vdW-DF2 gives orthorhombic Ni3CoSi8 (space group Pmmm, orthorhombic) ((001) in-plane biaxial strain of -2%) an electronic DOS in a window of about ±0.4 eV centered on the Fermi energy of 0.201 states/eV per atom.
PBEsol predicts that Co6HfZr2Si6 (space group C2/m) (+1.6% biaxial strain in the (001) plane) has an electronic DOS in a window of about ±0.4 eV centered on the Fermi energy of 0.607 states/eV per atom, an elastic strain energy of 8.014 meV per atom and a half-trace of the in-plane stress tensor (compression negative) of 5.880 GPa.
PBEsol gives V2LiO4 spinel ((001) in-plane biaxial strain of -1.5%) an electronic DOS in a window of about ±0.4 eV centered on the Fermi energy of 0.608 states/eV per atom, a spin polarization near E_F of 66.18 %, a maximum site-projected spin moment of 0.974 μ_B, an elastic strain energy of 3.252 meV per atom and a half-trace of the in-plane stress tensor (compression negative) of -3.521 GPa.
PBE gives trigonal TaNBr (space group P-3m1, trigonal) (+4.5% (0001) biaxial strain, out-of-plane dimension fixed) an electronic DOS in a window of about ±0.4 eV centered on the Fermi energy of 0.555 states/eV per atom.
LDA predicts that orthorhombic Co12W2TaTi (space group Amm2, orthorhombic) ((001) in-plane biaxial strain of -0.75%) has an electronic DOS in a window of about ±0.4 eV centered on the Fermi energy of 0.961 states/eV per atom.
r2SCAN gives orthorhombic Ti2NbHfO8 (space group Pmmm, orthorhombic) (under an applied pressure of 16 GPa) an electronic DOS in a window of about ±0.4 eV centered on the Fermi energy of 0.347 states/eV per atom.
PBE+D3(BJ) predicts that orthorhombic Sn5CdO6 (space group Pmm2, orthorhombic) (remark: doubtful) has an electronic DOS in a window of about ±0.4 eV centered on the Fermi energy of 0.128 states/eV per atom.
LDA gives monoclinic W3HfO8 (space group P2/m, monoclinic) an electronic DOS in a window of about ±0.4 eV centered on the Fermi energy of 0.368 states/eV per atom.
PBE predicts that W6ZnSiSe6 (space group P-6) (+1.5% uniaxial strain along [0001]) has an electronic DOS in a window of about ±0.4 eV centered on the Fermi energy of 0.317 states/eV per atom, an elastic strain energy of 3.337 meV per atom and a uniaxial stress σ (positive in tension) of 3.816 GPa.
r2SCAN gives trigonal Al3Ga3N4Sb2 (space group P3m1, trigonal) (with the lattice vectors of In3Al3N4Sb2) an electronic DOS in a window of about ±0.4 eV centered on the Fermi energy of 0.171 states/eV per atom.
PBE+D3(BJ) gives monoclinic W2Nb2SSe7 (space group Pm, monoclinic) ((001) in-plane biaxial strain of -2%) an electronic DOS in a window of about ±0.4 eV centered on the Fermi energy of 0.462 states/eV per atom, an elastic strain energy of 11.74 meV per atom and a half-trace of the in-plane stress tensor (compression negative) of -4.709 GPa.
PBE gives hexagonal FeGe (space group P6/mmm, hexagonal) (spin polarization neglected) (remark: doubtful) an electronic DOS in a window of about ±0.4 eV centered on the Fermi energy of 1.533 states/eV per atom.
PBE predicts that hexagonal Ni2Co5SiGe3 (space group P-6m2, hexagonal) (under an applied pressure of 6 GPa) has an electronic DOS in a window of about ±0.4 eV centered on the Fermi energy of 0.827 states/eV per atom, a spin polarization near E_F of -24.37 % and a maximum site-projected spin moment of 0.845 μ_B.
PBE gives orthorhombic Co5RuZrGe6 (space group Cmm2, orthorhombic) ((010) in-plane biaxial strain of +3%) an electronic DOS in a window of about ±0.4 eV centered on the Fermi energy of 0.851 states/eV per atom.
PBEsol gives orthorhombic TiHfTa2O8 (space group Immm, orthorhombic) an electronic DOS in a window of about ±0.4 eV centered on the Fermi energy of 0.433 states/eV per atom, a spin polarization near E_F of 40.82 % and a maximum site-projected spin moment of 0.648 μ_B.
r2SCAN gives trigonal Zr2Hf3S5Te5 (space group P3m1, trigonal) ((0001) in-plane biaxial strain of +1.5%) (remark: doubtful) an electronic DOS in a window of about ±0.4 eV centered on the Fermi energy of 0.141 states/eV per atom.